First-principles data

In₄HgSb₄S [R3m], +2% uniaxial strain along [1-100]; CHGNet 0.3.0 (machine-learned potential); strain energy: -0.487 meV atom⁻¹; uniaxial stress σ (positive in tension): 0.118 GPa